DFT results

We ran PET-MAD-S 1.6 (machine-learned potential) on ZrIn$_{3}$ (I4/mmm, tetragonal) (-1.2% biaxial strain in the (001) plane) and found that its strain energy per atom is 3.435 meV per atom and its half-trace of the in-plane stress tensor (compression negative) is -2.114 GPa.
We ran MACE-MPA-0 (machine-learned potential) on CrB-type molybdenum monoboride (+1.2% biaxial strain in the (100) plane) and found that its strain energy per atom is 5.356 meV per atom and its half-trace of the in-plane stress tensor (compression negative) is 6.864 GPa.
When MgTiCuZn (F-43m) (+2% biaxial strain in the (110) plane) is calculated with SevenNet-l3i5 (machine-learned potential), the strain energy per atom is 5.780 meV per atom and the half-trace of the in-plane stress tensor (compression negative) is 2.865 GPa.
When Ra$_{2}$AsI (R$\bar{3}$m, rhombohedral) (-2% uniaxial strain along [11-20]) is calculated with r2SCAN+D3(BJ), the strain energy per atom is 1.864 meV per atom and the longitudinal stress in uniaxial tension (+) or compression (−) is -0.656 GPa.
We ran DFT (PBEsol) on CsMg$_{4}$PAs$_{2}$ (P4/mmm, tetragonal) (+2% biaxial strain in the (100) plane) and found that its strain energy per atom is 4.242 meV per atom and its half-trace of the in-plane stress tensor (compression negative) is 1.277 GPa.
When Rb2KTlI4 (P2/m) (-2.4% uniaxial strain along [100]) is calculated with DFT (PBEsol), the strain energy per atom is 0.778 meV per atom and the longitudinal stress in uniaxial tension (+) or compression (−) is -0.223 GPa.
When Mg2Sn2P3As (C2) (+2.25% biaxial strain in the (001) plane) is calculated with DFT (LDA), the strain energy per atom is 7.121 meV per atom and the half-trace of the in-plane stress tensor (compression negative) is 1.984 GPa.
We ran DFT (r2SCAN) on BaSe$_{2}$S (P$\bar{4}$2$_{1}$m, tetragonal) (-2% uniaxial strain along [100]) and found that its strain energy per atom is 1.128 meV per atom and its longitudinal stress in uniaxial tension (+) or compression (−) is -0.651 GPa.